First-principles data

We ran r2SCAN meta-GGA on SrMn2NiAs2 (space group P2/c) and found that its enthalpy of formation is -0.63 eV atom⁻¹.
We ran r2SCAN meta-GGA on Eu2GaSi3 (space group P-3m1) and found that its enthalpy of formation is -0.60 eV atom⁻¹.